Calculated properties

adsorbed MoO$_{2}$Cl$_{2}$ on bare Ru(10$\bar{1}$0) (1.09 intact molecules per nm²) was studied in vdW-DF2 (remark: at best metastable, as a reacted form is lower in r2SCAN+rVV10), where its shortest adsorbate–surface Mo–Ru distance equals 2.62 Å.